Computed values

IrAl (Pm-3m), Pt on Ir's site by optB86b-vdW on r²SCAN geometries (remark: not checked against measurements) -> solution energy of Pt relative to bulk Pt and bulk Ir 0.43 eV